Computed values

r²SCAN gives Ti4C3 in C2/m, #12 a permittivity at 633 nm (ε1) of 5.3 and a permittivity at 633 nm (ε2) of 15.

r²SCAN predicts that Ba2CuZn3Sn4 in P-4m2, #115 has an interband ε2 (0.5 eV) of 80, an interband ε2 (0.75 eV) of 30, an interband ε2 (1 eV) of 15, an interband ε2 (1.25 eV) of 11, an interband ε2 (1.5 eV) of 13 and an interband ε2 (2 eV) of 19.